Co3Ni2Ge2Si3 (Cmmm) was studied in DFT-LDA, where its density of states within about 0.2 eV of the Fermi level equals 0.737 states/eV per atom, its spin polarisation near the Fermi level equals -8.93 % and its largest spin moment on one atom equals 0.200 μB. Within PBE+D3(BJ), Sb2AlAs3 (P3m1) (at the lattice parameters of In2AlAs3) is found to have a density of states within about 0.2 eV of the Fermi level of 0.413 states/eV per atom. Within GGA-PBEsol, InGaNAs (R3m) (+4.5% shear strain between [0001] and [1-100]) (remark: doubtful: the k-mesh, or the interpolation on it, may be too coarse) is found to have a density of states within about 0.2 eV of the Fermi level of 0.111 states/eV per atom. Within PBE+SOC, AlRu2Ti (P4/mmm) (ε_[001] = +1%, uniaxial) is found to have a density of states within about 0.2 eV of the Fermi level of 0.611 states/eV per atom and a mean Fermi velocity of 3.825 10⁵ m/s. Within r²SCAN, IrLaSi3 (I4mm) ((001) plane strained biaxially by -3%, remaining dimensions unchanged) is found to have a density of states within about 0.2 eV of the Fermi level of 0.286 states/eV per atom, an energy relative to the unstrained cell of 32.15 meV/atom and a mean in-plane stress, positive in tension of -10.12 GPa. ordered FeS0.25Te0.75 (I4mm) (external pressure of 12 GPa) was studied in DFT-LDA, where its density of states within about 0.2 eV of the Fermi level equals 0.909 states/eV per atom, its spin polarisation near the Fermi level equals -25.48 % and its largest spin moment on one atom equals 1.663 μB. Co2Ni2PbGe (P3m1) was studied in GGA-PBE, where its density of states within about 0.2 eV of the Fermi level equals 0.920 states/eV per atom. Within PBE+SOC, LaAl2Ge2 (P-3m1) (+1.5% biaxial strain in the (0001) plane) is found to have a density of states within about 0.2 eV of the Fermi level of 0.357 states/eV per atom. WN (P63/mmc) was studied in rSCAN, where its density of states within about 0.2 eV of the Fermi level equals 0.388 states/eV per atom and its mean Fermi velocity equals 8.240 10⁵ m/s. Within rev-vdW-DF2, ScBN2 (P-6m2) (at the lattice parameters of AlBN2) is found to have a density of states within about 0.2 eV of the Fermi level of 0.444 states/eV per atom and a mean Fermi velocity of 2.574 10⁵ m/s. CaF2-type NiSi2 was studied in LAK, where its density of states within about 0.2 eV of the Fermi level equals 0.270 states/eV per atom and its mean Fermi velocity equals 6.666 10⁵ m/s. Within GFN1-xTB (tight binding), SnSi3C2Ge2 (Pmm2) (+3% biaxial strain in the (001) plane) (remark: doubtful: it relaxed to a cell whose proportions differ from the given one's by over 8%) is found to have a density of states within about 0.2 eV of the Fermi level of 0.199 states/eV per atom, an energy relative to the unstrained cell of 14.99 meV/atom and a mean in-plane stress, positive in tension of 4.820 GPa. AsCoO3 (P4mm) (external pressure of 5 GPa) was studied in GGA-PBE, where its density of states within about 0.2 eV of the Fermi level equals 0.365 states/eV per atom. MoTi4N5 (P-6m2) (at the lattice parameters of W4MoN5) was studied in revPBE, where its density of states within about 0.2 eV of the Fermi level equals 0.835 states/eV per atom. Sr2TiNbO6 (P4/mmm) (+1% biaxial strain in the (001) plane) was studied in GGA-PBEsol, where its density of states within about 0.2 eV of the Fermi level equals 0.195 states/eV per atom, its energy relative to the unstrained cell equals 2.831 meV/atom and its mean in-plane stress, positive in tension equals 3.927 GPa. ReFeS4 (P2/m) was studied in LAK, where its density of states within about 0.2 eV of the Fermi level equals 0.215 states/eV per atom. Within PW91, In2CuCo (P-6m2) (external pressure of 6 GPa) is found to have a density of states within about 0.2 eV of the Fermi level of 0.670 states/eV per atom. AuSb2 (Fm-3m) was studied in r²SCAN+D4 (remark: doubtful), where its density of states within about 0.2 eV of the Fermi level equals 0.331 states/eV per atom. Within GGA-PBE, LuS (F-43m) is found to have a density of states within about 0.2 eV of the Fermi level of 0.467 states/eV per atom and a mean Fermi velocity of 6.166 10⁵ m/s. Within RPBE, W2O3S3 (Cmm2) (at 4 GPa) (remark: doubtful) is found to have a density of states within about 0.2 eV of the Fermi level of 0.119 states/eV per atom. Within DFT-LDA, CoSb2 (Pnnm) is found to have a density of states within about 0.2 eV of the Fermi level of 0.318 states/eV per atom. Within GGA-PBEsol, MoTa2Si6 (C222) is found to have a density of states within about 0.2 eV of the Fermi level of 0.312 states/eV per atom. Within GGA-PBEsol, NiFeRu2 (C2/m) ((001) biaxial strain, ε = -1.2%) is found to have a density of states within about 0.2 eV of the Fermi level of 1.149 states/eV per atom, a mean Fermi velocity of 3.498 10⁵ m/s, a spin polarisation near the Fermi level of -1.37 %, a largest spin moment on one atom of 1.968 μB, an energy relative to the unstrained cell of 5.069 meV/atom and a mean in-plane stress, positive in tension of -5.598 GPa. VN (P63/mmc) (+1% biaxial strain in the (0001) plane, other dimensions held) was studied in GGA-PBE, where its density of states within about 0.2 eV of the Fermi level equals 0.414 states/eV per atom, its mean Fermi velocity equals 2.721 10⁵ m/s, its energy relative to the unstrained cell equals 4.373 meV/atom and its mean in-plane stress, positive in tension equals 7.419 GPa. Within GGA-PBEsol, Al3CuCo2 (C2/m) ((001) biaxial strain, ε = -1.2%) is found to have a density of states within about 0.2 eV of the Fermi level of 0.621 states/eV per atom, a spin polarisation near the Fermi level of -26.25 % and a largest spin moment on one atom of 0.548 μB. Within GGA-PBEsol, GaCuF4 (Cmmm) (at the lattice parameters of CuInF4) (remark: doubtful) is found to have a density of states within about 0.2 eV of the Fermi level of 0.276 states/eV per atom and a spin polarisation near the Fermi level of -66.89 %. Within GGA-PBEsol, Bi-I (remark: doubtful) is found to have a density of states within about 0.2 eV of the Fermi level of 0.081 states/eV per atom. Ru5Ni (P-6m2) was studied in GGA-PBE, where its density of states within about 0.2 eV of the Fermi level equals 0.949 states/eV per atom. Within GGA-PBEsol, ordered Hf0.5Zr0.5N (P4/mmm) is found to have a density of states within about 0.2 eV of the Fermi level of 0.307 states/eV per atom and a mean Fermi velocity of 10.13 10⁵ m/s. Within LAK, Nb2ScAsS4 (P-3m1) (remark: doubtful) is found to have a density of states within about 0.2 eV of the Fermi level of 0.210 states/eV per atom. Within revPBE, Cd5SeTe4 (C2/m) is found to have a density of states within about 0.2 eV of the Fermi level of 0.297 states/eV per atom. Within revTPSS, AlCdZn (P4mm) is found to have a density of states within about 0.2 eV of the Fermi level of 0.285 states/eV per atom.